We ran DFT (PBEsol) on Ir2Cu2Ag in C2/m (remark: doubtful: it relaxed to a cell whose proportions differ from the given one's by over 8%) and found that its lowest optical phonon at the zone centre (negative if imaginary) is 53.27 cm⁻¹.

When scheelite-type LuVO4 (external pressure of 5 GPa) is calculated with DFT (PBEsol), the lowest optical phonon at the zone centre (negative if imaginary) is 116.0 cm⁻¹.